## aminated monoclinic HfO2(001), with 3.8 bridging NH2 and 3.8 bridging OH per nm², then modified (added HCl: 1.9 per nm²), recoil ejection of Cl from the surface, kick along the outward normal to the Cl atom, which has 2 Cl-Hf bonds to the surface and lies 0.96 Å below the highest atom, 1.06 nm² cell at 0 K, one trajectory after a recoil of 6.975 eV
r2SCAN molecular dynamics results
magnetization integrated over the atomic spheres of the Cl at 65.68 fs: 0.00 μB
magnetization integrated over the atomic spheres of the Cl at 77.68 fs: 0.00 μB
magnetization integrated over the atomic spheres of the Cl at 89.68 fs: 0.00 μB
magnetization integrated over the atomic spheres of the Cl at 101.68 fs: 0.00 μB

## initially bare TiN(111), ending in Ti, then modified (N replaced by 3 Cl: 1.1 per nm²), recoil ejection of Cl from the surface, kick along the outward normal to the Cl atom, which has 3 Cl-Ti bonds to the surface and is outermost, 0.93 nm² cell at 0 K, one trajectory after a recoil of 5.44 eV
r2SCAN molecular dynamics results
magnetization integrated over the atomic spheres of the Cl at 9.78 fs: 0.03 μB
magnetization integrated over the atomic spheres of the Cl at 21.14 fs: 0.04 μB
magnetization integrated over the atomic spheres of the Cl at 34.5 fs: 0.06 μB
magnetization integrated over the atomic spheres of the Cl at 47.62 fs: 0.08 μB
magnetization integrated over the atomic spheres of the Cl at 64.46 fs: 0.21 μB
magnetization integrated over the atomic spheres of the Cl at 86.91 fs: 0.26 μB